First-principles data

Within DD-RSH-CAM, a vanadium atom occupying an aluminum lattice site in alpha-Al$_{2}$O$_{3}$ (R$\bar{3}$c) is found to have a shortest V–O separation, defect charge +2 of 1.74 angstrom, a V dopant offset from the lattice site at q = +2 of 0.02 angstrom, a shortest V–O separation, defect charge +1 of 1.79 angstrom, a V dopant offset from the lattice site at q = +1 of 0.04 angstrom, a shortest V–O separation, defect charge 0 of 1.94 angstrom and a V dopant offset from the lattice site at q = 0 of 0.02 angstrom.
A vanadium atom occupying a tin lattice site in alpha-SnO was studied in r2SCAN+rVV10, where its shortest V–O separation, defect charge +1 equals 1.95 angstrom, its V dopant offset from the lattice site at q = +1 equals 0.43 angstrom, its shortest V–O separation, defect charge 0 equals 1.97 angstrom and its V dopant offset from the lattice site at q = 0 equals 0.45 angstrom.
Within r2SCAN, a vanadium atom occupying an yttrium lattice site in bixbyite Y$_{2}$O$_{3}$ (substitutional on Wyckoff letter d (multiplicity 24), surrounded by 6 oxygen atoms averaging 2.28 Å away) (remark: this charge state isn't settled) is found to have a shortest V–O separation, defect charge +3 of 1.76 angstrom and a V dopant offset from the lattice site at q = +3 of 0.23 angstrom.